Au2In2BiSb in R3m by AM05 -> D(E) averaged from about 0.2 eV below to about 0.2 eV above E_F 0.386 states/eV per atom
As3 Ga3 In1 Sb1 in No. 6 by MACE-MPA-0 (machine-learned potential) -> lowest optical-branch frequency at the BZ center (negative for an imaginary mode) 45.60 cm⁻¹
ZrSi2 in Cmcm, -3% uniaxial strain along [100] by PET-OMat-S (machine-learned potential) -> lowest optical-branch frequency at the BZ center (negative for an imaginary mode) 153.9 cm⁻¹
Au2 Ge1 S3 in No. 9 by vdW-DF-C09 -> average volume per atom 21.3 Å3/atom